Calculated properties

r2SCAN meta-GGA run on Pt1 Sb2 in Pnnm finished: mass density = 10.19 g/cm^3, average distance from each atom to its closest neighbor = 2.666 Å, a-axis lattice constant = 5.334 Å, unit cell dimension b = 6.508 Å, cell length c = 4.119 Å, average distance from the Pt site to its 6 nearest neighbors = 2.686 Å [expt.: Pt1 Sb2 (Pa-3): density = 10.964 g/cm³ (300 K)]
EAM (force field) run on Co1 Pd7 in I4/mmm (remark: without LO-TO splitting) finished: ω_max(Γ) = 225 cm-1
HISS+SOC run on MgNb2Ti in P4/mmm finished: calculated electronic band gap = 0.00 eV
HSE06 hybrid DFT run on Ba2 La1 O6 Zr1 in C2/m, uniaxial strain ∥ [010]: -1.6% finished: calculated electronic band gap = 0.00 eV